First-principles data

Ta₆Fe₇ [R3̄m] / DFT-r2SCAN / K0: 194 GPa
Ba₂TiO₄ [Pnma] / DFT-r2SCAN / K0: 63 GPa
LiMn₃AsTe₃ [R3m] / DFT-r2SCAN / K0: 31 GPa
ScSe2 [C2/m] / DFT-r2SCAN / K0: 44 GPa